* AlHf4C2S (P-6m2): PBEsol + spin-orbit coupling energy below which phonons contribute half of the electrical resistivity at 77 K 18 meV
* lanthanum silver indium sulfide (La2AgInS5) (Cmc2_1): r²SCAN (remark: signs depend on the cell's orientation) d15 coefficient 7.4 pC/N, d24 coefficient -18.4 pC/N, d31 coefficient 4.0 pC/N, d32 coefficient 5.7 pC/N, d33 coefficient -11.7 pC/N
* VO(PO4) (P4/n), electrons: r²SCAN + spin-orbit coupling (remark: The electrons are so heavy that they may hop rather than move in bands, which the calculation assumes) thermopower at 600 K for a doping level of 1e+18 cm⁻³ -820 μV K⁻¹, thermopower at 600 K for a doping level of 1e+19 cm⁻³ -622 μV K⁻¹, thermopower at 600 K for a doping level of 1e+20 cm⁻³ -424 μV K⁻¹, thermopower at 600 K for a doping level of 1e+21 cm⁻³ -229 μV K⁻¹
* GaCr3Se5 (C2/m): r²SCAN (remark: has imaginary modes; may be too low, without LO-TO splitting) highest phonon frequency ω_max 296 cm-1
* TiOCl (Pmmn): r²SCAN+U+rVV10 shortest Ti–O distance 1.96 Å, shortest Ti–Cl distance 2.42 Å
* L12 Ni3Ge (Pm-3m), Ni 2p core level, reference: NiAl, in space group 221: r²SCAN binding energy EB (EF = 0) 852.28 eV, binding energy shift ΔEB -0.52 eV, initial-state shift -0.25 eV, screening correction to the initial-state core-level shift -0.27 eV
* La6RhO12 (R-3): r²SCAN and HSE06 wavenumber of the most intense infrared band 317 cm-1, IR intensity of the most intense mode 6601 km/mol, total IR intensity 23461 km/mol, ωLO,max 614 cm-1
* lead mercury chromium oxide (Pb2HgCrO6) (P-1): r²SCAN+rVV10 and r²SCAN hole Fröhlich coupling constant 4.64, hole polaron binding energy 166 meV, effective LO phonon energy ħω_LO 33 meV
* banalsite (Al4BaNa2Si4O16) (Iba2): r²SCAN rms displacement of Na along the a axis at 298 K 0.135 Å, √⟨u_b²⟩ of Na at 298 K 0.107 Å, root-mean-square displacement of sodium along the c axis at 298 K 0.120 Å, rms displacement of Ba along the a axis at 298 K 0.102 Å, √⟨u_b²⟩ of Ba at 298 K 0.075 Å, root-mean-square displacement of barium along the c axis at 298 K 0.078 Å
* NaKSO4 (P3m1), CB electrons: r²SCAN + spin-orbit coupling thermopower at 300 K for a doping level of 1e+18 cm⁻³ -417 μV K⁻¹, thermopower at 300 K for a doping level of 1e+19 cm⁻³ -226 μV K⁻¹, thermopower at 300 K for a doping level of 1e+20 cm⁻³ -75 μV K⁻¹
* calcium nickel oxide (Ca2Ni3O8) (C2/m), at 600 K: r²SCAN+U median MFP of heat-carrying phonons 28 nm, median group velocity of heat-carrying phonons 3.8 km s⁻¹, κ-weighted median phonon relaxation time 6.0 ps
* Fe2Ba3Ge4O14 (C2): r²SCAN+U and HSE06 (remark: signs depend on the cell's orientation) piezoelectric stress coefficient e34 0.07 C m⁻², piezoelectric stress coefficient e36 0.47 C m⁻²
* AuAl5S8 (F-43m), at 300 K: r²SCAN frequency below which phonons contribute 50% of κL 125 cm-1, frequency below which phonons contribute 90% of κL 232 cm-1
* Na2BeB2O5 (C2/c), electrons: HSE06 + spin-orbit coupling thermopower at 900 K for a doping level of 1e+18 cm⁻³ -563 μV K⁻¹, thermopower at 900 K for a doping level of 1e+19 cm⁻³ -366 μV K⁻¹, thermopower at 900 K for a doping level of 1e+20 cm⁻³ -179 μV K⁻¹
* intermetallic TmCuAl (P-62m): r²SCAN r.m.s. band velocity at the Fermi level 0.47 ×10⁶ m/s, logarithmic average phonon frequency ω_log 14 meV, α²F(ω)/ω-weighted RMS phonon energy 19 meV, electron-phonon coupling constant λ times mean square phonon energy 140 meV², phonon energy ħω where cumulative λ(ω) reaches λ/2 12 meV, maximum phonon energy 40 meV
* barium calcium gallium oxide (BaCaGa4O8) (Imm2): r²SCAN elastic modulus c44 43.3 GPa, elastic modulus c55 41.3 GPa, elastic modulus c66 37.3 GPa
* beryllium phosphide (BeP2) (P2_1/c), at 300 K: r²SCAN single-grain lattice thermal conductivity κl (a axis, 100 nm grain) 14 W/mK, lattice thermal conductivity along the b axis within a single 100 nm grain 18 W/mK, c-axis κph within one 100 nm crystallite 30 W/mK
* lithium indium tungsten oxide (LiInW2O8) (C2/c): r²SCAN ωLO,max 930 cm-1
* Ti6O (P-31c): r²SCAN dimensionless electron–phonon coupling (EPC) strength λ 0.48, percentage of the electron-phonon coupling constant λ from the three lowest branches 29 %, superconducting transition temperature 0.91 K, superconducting Tc from anisotropic theory 1.6 K, Tc (McMillan) 1.1 K, Allen–Dynes Tc 1.1 K
* lanthanum silver oxide (La3AgO6) (P2/m), CB electrons: HSE06 + spin-orbit coupling thermopower at 900 K for a doping level of 1e+18 cm⁻³ -705 μV K⁻¹, thermopower at 900 K for a doping level of 1e+19 cm⁻³ -506 μV K⁻¹, thermopower at 900 K for a doping level of 1e+20 cm⁻³ -309 μV K⁻¹, thermopower at 900 K for a doping level of 1e+21 cm⁻³ -117 μV K⁻¹
* BiTeI (P3m1): HSE06 + spin-orbit coupling intrinsic σ/τ along the a axis at 300 K 0.00055 ×10¹⁸ per Ω m s, intrinsic σ/τ along the a axis at 600 K 0.082 ×10¹⁸ per Ω m s, intrinsic σ/τ along the a axis at 900 K 0.57 ×10¹⁸ per Ω m s, intrinsic electrical conductivity in the c direction divided by the relaxation time at 300 K 0.00014 ×10¹⁸ per Ω m s, intrinsic electrical conductivity in the c direction divided by the relaxation time at 600 K 0.020 ×10¹⁸ per Ω m s, intrinsic electrical conductivity in the c direction divided by the relaxation time at 900 K 0.13 ×10¹⁸ per Ω m s
* Ba4YMn3O12 (R-3m): r²SCAN+U (remark: without LO-TO splitting) highest phonon wavenumber at q = 0 (without LO–TO splitting) 750 cm-1
* BiTa7O19 (P-6c2): r²SCAN (remark: signs depend on the cell's orientation) second harmonic generation (SHG) coefficient d22 -1.46 pm/V
* TaNiTe5 (Cmcm): r²SCAN + spin-orbit coupling (remark: The undoped crystal's own electrons and holes change the coefficient by 10 μV/K or more up to 10²¹ per cm³ at 300 K, up to 10²¹ at 600 K and up to 10²¹ at 900 K, and the second set's often at heavier doping and lower temperature too. Those values, of which some even have their sign reversed, hang on the overlap, and on giving electrons and holes the same relaxation time. r2SCAN can close a real gap. HSE06 gives these bands no gap) Sc (undoped, 300 K) -9 μV K⁻¹, Sc (undoped, 600 K) -19 μV K⁻¹, Sc (undoped, 900 K) -34 μV K⁻¹